Calculated properties

compound & space group & system & functional & remark & highest Γ-point phonon frequency [1/cm] \\
\hline
Mg4RhAg & P4/mmm & at 4.5 GPa & HSE06 & without LO-TO splitting & 361 \\